Calculations on a (100) slab of BeZn2Te3 (space group Imm2) (d_slab = 4.2 Å) with PBEsol+D3 yield an electron affinity (EA) of 2.87 eV.
Calculations on hafnium-site lead in Hf6CN (space group P-31c) (1/24 substitution) with r2SCAN meta-GGA yield a lattice parameter a of 5.617 Å, a cell length c of 10.45 Å, a mean dopant-site bond length (CN = 2) of 2.651 Å and an atomic volume change ΔΩ/Ω_0 of 0.554 %.
Calculations on a neutral vacancy on the gold sublattice in ZrAuCu4 (space group F-43m) (simulation box of 24 atoms) with DFT-LDA yield a near-Fermi-level density of states (DOS, window half-width ≈ 0.4 eV) of 0.482 states/eV per atom.
With DFT (PBEsol), we obtain for sulfur-site phosphorus (site 2 of 3) in Zn8S3Se5 (space group R3m) (1/9 substitution) (remark: doubtful: it relaxed to a cell whose proportions differ from the given one's by over 8%) a calculated width of the largest electronic gap close to E_F of 1.249 eV and a calculated HOMO-LUMO gap of 0.000 eV.
Calculations on a (010) slab of AgZnInTe3 (space group Cm) (d_slab = 6.7 Å) with r2SCAN meta-GGA yield an electron affinity (EA) of 4.04 eV.
Calculations on Au (gold) (space group Fm-3m) with SOGGA yield a near-Fermi-level density of states (DOS, window half-width ≈ 0.4 eV) of 0.289 states/eV per atom.
Calculations on the (001) surface of Mn6Co5Pt (space group Immm) (12.1 Å film) with r2SCAN meta-GGA yield a net magnetization of 2.39 μB/atom.
Calculations on Sc5Si3 (space group P63/mcm) with r2SCAN meta-GGA yield a near-Fermi-level density of states (DOS, window half-width ≈ 0.4 eV) of 0.601 states/eV per atom.
Calculations on SrCo2C2 (space group I4/mmm) with DFT (PBEsol) yield a near-Fermi-level density of states (DOS, window half-width ≈ 0.4 eV) of 0.295 states/eV per atom.
Calculations on a two-dimensional (2D) nanosheet of Pt3S2Te2Se2 with AM05 yield an electron affinity (EA) of 4.32 eV.
With HSE12s, we obtain for AlIn4P2Sb3 (space group Cm) (remark: doubtful: it includes the strain energy of another functional's geometry) an In5P2Sb3–Al5P2Sb3 mixing energy (Imm2 endmembers as reference) of 13.37 meV per atom.
With HISS, we obtain for Pd substituting for Ca in Ca2Al2O5 (space group Ima2) (25% Pd) a calculated width of the largest electronic gap close to E_F of 3.540 eV, a calculated HOMO-LUMO gap of 3.540 eV, a total magnetic moment per cell of 2 μB and a largest atomic spin magnetic moment of 1.443 μB.
Calculations on CaNb2O6 (calcium metaniobate) (space group C2/m) with r2SCAN meta-GGA (remark: doubtful) yield an orientationally averaged effective hole mass (harmonic average) of 1.507 m_e.
Calculations on a (11-20) slab of Mg4Au3Cu (space group R-3m) (d_slab = 11.4 Å) with DFT (PBEsol) yield an E_vac − E_F of 4.07 eV.
Calculations on Pt substituting for Au in UAu2 (space group P6/mmm) (1 in 24) with DFT (PBEsol) (remark: not the ground state) yield a near-Fermi-level density of states (DOS, window half-width ≈ 0.4 eV) of 1.733 states/eV per atom, a spin polarisation in the vicinity of the Fermi level of 62.13 %, a total magnetic moment per cell of 24.84 μB and a largest atomic spin magnetic moment of 2.045 μB.
With DFT (PBEsol), we obtain for NaMg2InSe4 (space group I-42m) a minimum optical phonon frequency ω_min at the Γ point (imaginary modes negative) of 59.38 1/cm.